DFT results

Crystal  Space group  System  Method  Remark  Result
outdiffusion of atomic oxygen at the aluminum/iridium-terminated IrAl(110) surface  -  3 O* per cell, areal density 5.9 nm⁻², weakest-binding O emerging from its minimum-energy site ≤ 2.15 Å deep to its minimum-energy surface site, other O* staying adsorbed  rev-vdW-DF2 + harmonic transition-state theory  not checked against measurements; metastable, as a structure with another adatom moved lies lower; rough, as the saddle is mainly a motion of other atoms; the saddle leads to a state with another adatom moved  base-10 logarithm of the rate constant in s⁻¹ at 200 °C 11.7; base-10 logarithm of the rate constant in s⁻¹ at 300 °C 11.9; base-10 logarithm of the rate constant in s⁻¹ at 400 °C 12.1
O interstitial in amorphous In-Ga-Zn-O (In:Ga:Zn = 1:1:4)  -  average over sites  r2SCAN + transition-state theory  a learned potential made the glass; not checked against measurements; it may sooner change its charge at some sites; a lower hop is often missed  log10 of the excess O²⁻ hopping rate in s⁻¹ over the lowest barrier, charge state -2, at 100 °C 3.1; log10 of the excess O²⁻ hopping rate in s⁻¹ over the lowest barrier, charge state -2, at 250 °C 5.9; log10 of the excess O²⁻ hopping rate in s⁻¹ over the lowest barrier, charge state -2, at 400 °C 7.4
one extra water molecule, undissociated or as two hydroxyl groups, in amorphous Ga-Zn oxide with Ga:Zn = 5:1  -  at a site beside a void where it rests at charge 0 as a whole molecule, with O bonded to Ga at 2.14 Å  r2SCAN  a learned potential made the glass; not checked against measurements, and a related check on crystals missed; one site in one model  energy of the hydroxyl pair with respect to the undissociated molecule 0.11 eV
the gas-phase reaction Rh(Me-amd)3 + NH3 → Rh(NH2)(Me-amd)2 + HMe-amd  -  Me-amd: N,N'-dimethylacetamidinato  transition-state theory on r2SCAN-D4//PBE0-D3(BJ)  not checked against measurements; the saddle lies below the separated products; the reactants first form a complex; the barrier from the reactants' complex may be much higher  base-10 logarithm of the per-molecule reaction rate in s⁻¹ at 300 °C and p(co-reactant) = 100 Pa -1.2; base-10 logarithm of the per-molecule reaction rate in s⁻¹ at 400 °C and p(co-reactant) = 100 Pa 0.4
ScBr₂ + CH₃Br abstraction channel of the gas-phase ScBr₃ + CH₃ reaction  -  -  r2SCAN-D4//ωB97X-D3(BJ)  the same calculation in ωB97M-V missed its lab check on activation energies; the saddle lies below the separated products  enthalpy of activation at 298 K (doublet pathway, from separated reactants) 54.0 kJ mol⁻¹
rutile GeO₂ (P42/mnm) containing 1.5×10²¹ cm⁻³ substitutional Ce on Ge sites (4.17% site fraction)  -  periodic array of neutral dopants, undoped r2SCAN lattice, site symmetry mmm, no SOC  TASK on r2SCAN geometries  the same calculation in HSE06 missed its lab check; another form is close in energy, and other methods may prefer it; other states lie between the host-like edges  theoretical bandgap shift upon doping, measured between the host-like band edges 0.258 eV
transition state for the oxidative addition reaction Pt(CH₃)₂(CO)₂ + CH₃OH → PtH(CH₃O)(CH₃)₂(CO)₂ in the gas phase  -  on the singlet potential energy surface  ωB97X-D3(BJ)  -  imaginary frequency magnitude 1277 cm-1; net Hirshfeld charge on the first reactant moiety 0.18 e
amorphous In-Ga oxide (In:Ga = 1:1)  -  O atom (bonded to 1 In and 2 Ga at 1.85 to 2.07 Å), defect-free, quenched sample 6  LAK on r2SCAN geometries  such values missed their lab check; a learned potential made the glass  ¹⁷O C_Q 4.43 MHz
Si₂Ge≡Ge• centre near the SiO₂/relaxed Si₀.₅Ge₀.₅(001) interface  -  0.5 Å into the Si0.5Ge0.5 from interface 2, total charge 0, reaction: Ge• + HCl → Ge-Cl + H  r2SCAN+rVV10  one path at one site in one model; the released atom ends up bonded, not free; not checked against measurements  energy change from the isolated neutral dangling bond and gaseous HCl to the initial state 0.28 eV; FS energy referenced to the separated reactants, neutral dangling bond and gas-phase HCl -0.42 eV
a single In adatom on 4H-SiC(0001), with one H on each top Si atom  -  unreacted with the surface  PBEsol  the same calculation in r2SCAN+rVV10 missed its lab check  single-atom adsorption strength relative to the gas-phase atom (higher = more strongly bound) 0.49 eV
Si_2O≡Si• dangling bond with added SH, near the HfSiO₄/Si(001) interface  -  d = 0.6 Å into Si, interface 2: lower Si(001)/HfSiO₄  HSE06  one site in one model; the site was built around H, so may be tight; a lower structure may be missing; not checked against measurements  dissociation energy into the defect plus a free SH radical (positive if bound), charge 0 conserved 2.68 eV; ΔE_b (positive if bound) relative to a free SH radical for E_F = E_VBM(Si) 2.31 eV; binding energy relative to an isolated SH radical (positive if bound), E_F at the middle of the Si gap 2.68 eV; E_bind (gas-phase SH radical reference, >0 = bound), E_F = E_CBM of Si 2.68 eV
gas-phase dissociative electron attachment e⁻ + PtF(acac) → Pt(acac) + F⁻  -  acac: acetylacetonato  ωB97M-V//ωB97X-D3(BJ)  not checked against measurements  thermochemical threshold at 0 K 1.08 eV
ordered Hf₀.₅Zr₀.₅O₂  Pc  tungsten on the hafnium site adjacent to aluminum on the zirconium site (W_Hf–Al_Zr), ordered alloy, lowest-energy configuration for each charge state  r2SCAN  the supercell may bias an open shell's anisotropy; not checked against measurements  lowest principal elastic dipole moment at charge 0 (positive sign: defect expands the lattice) -17.8 eV; middle principal value of the elastic dipole tensor P_ij at q = 0 (positive = expands the crystal) -10.4 eV; elastic dipole tensor, max. principal value (q = 0, > 0 for expansion) -6.0 eV
V_Al near the interface of coherently strained Al₀.₂₅Ga₀.₇₅N on GaN(0001)  -  Al₀.₂₅Ga₀.₇₅N side of interface 2, which is the N-polar (0001̄) face of GaN, 6.1 Å in, 4 N nearest neighbours  TASK  one site in one model; a broken-symmetry spin state; the same calculation in HSE06 missed its lab check  defect effective U parameter centered on charge state 0 0.88 eV
hydrogenated amorphous silicon carbonitride (a-SiCN:H, 21 at.% H, Si₄₆N₃₂C₂₆H₂₈ cell)  -  reaction Si-N + HCl → Si-Cl + H-N of one molecule with one Si-N bond, for one 1.79 Å bond chosen to give a low-energy product, with 1 H plus 3 N around the Si under attack and 3 Si around the leaving N, at 89° and 120° to the bond  PBE0-D3(BJ) on r2SCAN+rVV10 geometries  not checked against measurements; the glass is a bond-switching model; this glass's gap and easiest reactions may be those of defects  reactant complex energy with respect to the isolated molecule and the empty glass -0.60 eV
molybdite (molybdenum(VI) oxide)  -  interstitial aluminum (Alᵢ)  DD-RSH-CAM  a lower state may be missing; a less sure level; this method missed its lab check on levels  PL FWHM (300 K, hole capture, initial charge +2) 0.67 eV
amorphous indium-zinc oxide (1:1 In:Zn)  -  Zn atom (bonded to 4 O; 2.62 Å from the defect) at interstitial H (charge -1; as a hydroxyl; nearest metals Zn at 2.5 Å, Zn at 2.6 Å, Zn at 2.7 Å, In at 2.9 Å and Zn at 3.2 Å)  HSE06 on r2SCAN geometries  such values missed their lab check; a learned potential made the glass; it may ionize in a larger cell; metals trap two of the electrons, and in HSE06 such forms are almost never as stable as charge +1  ⁶⁷Zn NQCC (C_Q) 15.9 MHz
Ga₂O₃ (amorphous)  -  Ga atom (bonded to 5 O; 3.42 Å from the defect) at an O vacancy (charge 0; the missing O was bonded to 3 Ga; nearest metals Ga at 1.6 Å, Ga at 1.7 Å, Ga at 1.8 Å, Ga at 3.2 Å and Ga at 3.4 Å)  r2SCAN  not checked against measurements; a learned potential made the glass; with the core hole its sign may differ  initial-state gallium 1s core-electron binding energy minus its mean value in the film without defects -0.41 eV; defect-induced initial-state shift in the Ga 1s binding energy of the same atom -0.02 eV
clean GaAs(110) surface  -  etch step *GaCl + Cl2(g) → *GaCl-Cl + Cl (on 1 As), where Cl is shared with Ga (Cl2 splitting its Cl-Cl bond; once the site has reacted with 1 Cl2), in-plane cell area of 1.35 nm²  r2SCAN+rVV10  charges from the smooth valence density  net Bader charge on the atoms originating from the gas, with the products adsorbed -1.07 e
indium(III) phosphide  -  migration of the nickel interstitial, path: the lowest for long-range travel, charge 0  r2SCAN  this method missed its lab check  diffusion barrier at -1.5% volume change under isotropic (hydrostatic) strain 0.747 eV; diffusion barrier at +1.5% volume change under isotropic (hydrostatic) strain 0.757 eV; E_m at -2% biaxial (001) in-plane strain, most favourable orientation 0.741 eV; E_m at +2% biaxial (001) in-plane strain, most favourable orientation 0.748 eV; migration energy at -1% strain under uniaxial stress along [110], most favorable orientation 0.740 eV; migration energy at +1% strain under uniaxial stress along [110], most favorable orientation 0.742 eV
amorphous indium-zinc oxide (5:1 In:Zn)  -  In atom (bonded to 5 O; 3.90 Å from the defect) at an O vacancy (charge +2; the missing O was bonded to 2 In and 1 Zn; nearest metals Zn at 2.1 Å, In at 2.5 Å, In at 2.5 Å, Zn at 2.6 Å and In at 3.4 Å)  r2SCAN  not checked against measurements; a learned potential made the glass; without the cell's charged background, about 0.2 eV higher per unit of positive charge; with the core hole its sign may differ  initial-state indium 1s core-electron binding energy minus its mean value in the film without defects -0.01 eV; defect-induced initial-state shift in the In 1s binding energy of the same atom 0.11 eV
NH₃-promoted Si–N hydrolysis of the silicon nitride model cluster Si(NH₂)(OH)₂-NHSiH₃ in water  -  3 additional explicit water molecules, 1 M etchant, associative mechanism  ωB97M-V/SMD//B3LYP-D4  this method missed its lab check; the change with temperature is unreliable; ωB97M-V's Si-N barriers are far below those from measured etch rates  Gibbs free energy barrier at 80 °C (largest rise from the reactants or any preceding minimum) 59.9 kJ mol⁻¹; log₁₀(k_TST/s⁻¹) per bond (80 °C, [etchant] = 1 M) 4.0
reaction Hf(N(CH3)2)(NH2)(Cp)* + H* → Hf(NH2)(Cp)* + HN(CH3)2* on Hf/N-terminated HfN(100)  -  -  optB88-vdW//rev-vdW-DF2  this method puts whole depositions too far uphill  reaction energy for separately adsorbed reactants and products 1.03 eV
initially bare monoclinic WO3(001), after replacing 0.9 O per nm² by 2 Br each  -  reaction O(surface) + 2 HBr(g) → 2 Br(surface) + H2O(g), 1.08 nm² cell  RPBE//r2SCAN+rVV10  not checked against measurements  avg. reaction energy, zero to current coverage 0.53 eV